formula, space group, case, functional, remark, "binding energy E_b between the vacancy and the F interstitial (zero-point vibrations omitted, positive if binding is favourable) [eV]", "binding energy E_b between the vacancy and the F interstitial (zero-point vibrations included, positive if binding is favourable) [eV]"
V2N, P-31m, "fluorine trapped by the nitrogen vacancy, energetically preferred N site, 6 V in the coordination shell of F", DFT-r2SCAN, not checked against measurements, 1.03, 1.02
CoSi2, Fm-3m, "F trapped at a vacancy of Si, F next to 1 Si and 2 Co", DFT-r2SCAN, not checked against measurements, 1.14, 1.13